First-principles data

Q: What does PBEsol give for the band of the antisymmetric C-H stretch of CH3 bonded to O (the higher in wavenumber of 2 such; 3 modes per cell) at the reacting site after the step O-H* + O-Hf(OMe)3* → (O)2Hf(OMe)2* + MeOH (earlier: Hf(OMe)4 monomer binds at O-H and loses OMe as MeOH) on a-SiO2 terminated by OH at an areal density of 4.1 nm⁻² (cell area 1.5 nm²) (remark: not checked against measurements; one small patch, and a learned potential made the glass; the product may have lower forms; rough, from few k-points)?
A: The infrared intensity (per cell, summed over both in-plane directions) is 49 km/mol.

Q: What does rev-vdW-DF2 give for the band of the O-H stretch of hydrogen-bonded OH bonded to Si (one mode per cell) at the reacting site after the step O-H* + HfCl4 → O-HfCl3* + HCl on β-Si3N4(0001) with 6.0 OH and 6.0 NH per nm² (1.5 nm² cell) (remark: not checked against measurements; the product may have lower forms)?
A: The infrared intensity (per cell, field normal to the surface) is 2.1 km/mol.